- the gas-phase dissociative ionization e⁻ + TiCl2(OtBu) → TiCl2 + OtBu⁺ (rearranged) + 2 e⁻: B2GP-PLYP-D3(BJ)//ωB97X-D3(BJ) (remark: not checked against measurements) thermodynamic threshold energy at 0 K 10.63 eV
- electron-attachment-induced cleavage of vapor-phase FeI₂(CO)₄ into neutral FeI(CO)₄ and the atomic iodine anion: ωB97M-V//ωB97X-D3(BJ) (remark: not checked against measurements) thermodynamic threshold energy at 0 K -1.21 eV
- Br atom elimination from SnClBr₂ upon gas-phase electron capture to leave the SnClBr⁻ anion: B2GP-PLYP-D3(BJ)//ωB97X-D3(BJ) (remark: not checked against measurements) thermodynamic threshold energy at 0 K -0.29 eV
- gas-phase dissociative ionization e⁻ + ZrMeCl2 → ZrCl2 + CH3⁺ + 2 e⁻: r2SCAN-D4//ωB97X-D3(BJ) (remark: not checked against measurements) thermodynamic threshold energy at 0 K 13.13 eV
- the gas-phase dissociative electron attachment e⁻ + ZrF(OH)3 → Zr(OH)3⁻ + F: ωB97M-V//ωB97X-D3(BJ) (remark: not checked against measurements) thermodynamic threshold energy at 0 K 6.47 eV
- the gas-phase ion-pair formation e⁻ + WEtCl5 → WEtCl4⁺ + Cl⁻ + e⁻: r2SCAN-D4//ωB97X-D3(BJ) (remark: not checked against measurements) thermodynamic threshold energy at 0 K 6.44 eV
- dipolar dissociation (DD) channel e⁻ + GeFCl → Cl⁻ + [GeF]⁺ + e⁻ (gas phase): r2SCAN-D4//ωB97X-D3(BJ) (remark: not checked against measurements) thermodynamic threshold energy at 0 K 8.35 eV
- process CoH(g) + e⁻ → Co⁺(g) + H(g) + 2e⁻: CCSD(T)//ωB97X-D3(BJ) (remark: not checked against measurements; spin-contaminated) thermodynamic threshold energy at 0 K 10.10 eV